Computed values

[PBEsol on HSE06 geometries] gallium nitride, complex of substitutional arsenic on the nitrogen site and substitutional manganese on the gallium site, charge -1, spin 5/2, about C3v symmetry, nucleus: Ga with 4 N at 1.90 to 1.99 Å, 2.84 Å from the atom with the most spin, mean of 3 alike: C_Q(⁶⁹Ga) = 8.58 MHz, Voronoi atomic spin population ρ = 0.013 electrons
[DD-PBE0 on HSE06 geometries] beta-Ga2O3 (C2/m), Hg on Ga's site, charge 0, spin 1/2, on the Ga site with 6 O at a mean 2.00 Å, about C1 symmetry, nucleus: Ga with 6 O at 1.94 to 2.04 Å, 3.13 Å from the atom with the most spin: C_Q(⁶⁹Ga) = -6.76 MHz, Voronoi atomic spin population ρ = -0.001 electrons